Relaxed structures from a DFT study of the gas-phase addition WOF4 + BCl3 → W(BCl2O)ClF4

They can include metastable forms and fragments. Learned potentials proposed many of the starting structures.

A free molecule (1 B, 3 Cl, 4 F, 1 O and 1 W atoms, singlet), relaxed in ωB97X-D3(BJ):
10
pbc="F F F"
W -0.409 0.41 0.955
Cl 1.739 1.061 1.3
F -0.108 -1.204 1.788
F -2.186 -0.074 0.781
F -0.811 1.996 0.113
F -0.845 1.164 2.578
O 0.033 -0.346 -0.675
B 0.618 -0.81 -1.809
Cl -0.366 -1.576 -3.019
Cl 2.335 -0.621 -2.011
